compound & symmetry & system & theory & remark & result \\
\hline
WC & P-6m2 & Pd migration by the vacancy mechanism, on C's site, paired with a vacancy of C & RPBE on r²SCAN geometries & the same calculation in r2SCAN missed its lab check; an upper bound & activation energy for diffusion with a frozen-in vacancy concentration 2.77 eV \\
the first transition state in the aqueous cleavage of the Ga-N bond of Ga(NH2)2(NH3)-NHGa(NH2)2(NH3) (a cluster model of GaN) by H2O2 (keeping its O-O bond) & - & 3 further explicit waters, etchant at 1 mol/L, a path on which the metal first binds the new group; at this point: Ga-O forms & B3LYP-D4/C-PCM & - & internuclear distance of the scissile Ga–N bond to the leaving group 2.002 Å; imaginary frequency magnitude 105 cm-1; forming Ga–O bond distance 2.725 Å; angle of the bond being formed to the leaving-group bond 78 deg \\